Calculated properties

* In5 N2 P2 Sb1 (100) surface in I-4m2, 7.8 Å film: HISS calculated electronic band gap 0.00 eV
* FePt5Zn4 in P4/mmm, (110) surface, 7.9 Å film: HSE12 calculated electronic band gap 0.00 eV
* In2Po5 in C2/m, sheet, 2 layers: r2SCAN+D4 calculated electronic band gap 0.86 eV
* Ba2CaTeO6 in Fm-3m: HSE06 calculated electronic band gap 5.35 eV